First-principles data

GGA-PBEsol run on TaNbCo₆ in #187 finished: V/N = 11.5 Å3/atom